First-principles data

Formula  System  Functional  Remark  Vertical level above valence band of amorphous InGa3Zn2O8 (charge +3 to +2) [eV]  Relaxation energy after the vertical transition (charge +3 to +2) [eV]  Mass-weighted displacement ΔQ between the charge states (+3/+2) [amu^½ Å]
copper interstitial near the heterointerface of an amorphous Al<sub>2</sub>O<sub>3</sub> film on amorphous InGa<sub>3</sub>Zn<sub>2</sub>O<sub>8</sub>  distance to interface 2 = 1.0 Å, in a-InGa<sub>3</sub>Zn<sub>2</sub>O<sub>8</sub>, CN(O) = 4 at q = +3, CN(O) = 2 at q = +1  HSE  one site in one model; the glass itself may hold the carrier; includes a wider rearrangement of the stack; the defect moves or rebonds away from this site; not converged with the cell's size; includes rebonding  1.70  1.30  10.8